We ran DFT (PBEsol) on MgZnGeSi2O8 in Cm (remark: doubtful) and found that its hole effective mass (harmonic mean over directions) is 2.116 m_e.
We ran DFT (PBEsol) on a neutral beryllium vacancy (VBe) (site 2 of 3) in Be3HgZn2Te6 in P3m1 (36-atom cell) (remark: doubtful) and found that its net spin magnetization integrated over the cell is 0.198 μ_B and its maximum site-projected spin moment is 0.025 μ_B.
When the YAu2Al2(100) surface in I4/mmm (10.2 Å film) is calculated with rVV10, the calculated electronic band gap is 0.00 eV.
We ran vdW-DF-C09 on a neutral zirconium vacancy (VZr) in Zr2CS MAX phase (32-atom cell) (remark: doubtful: the average over energy may be far from the value at the Fermi level itself, and can even change the other way) and found that its electronic density of states near the Fermi level (within about 0.4 eV) is 0.266 states/eV per atom.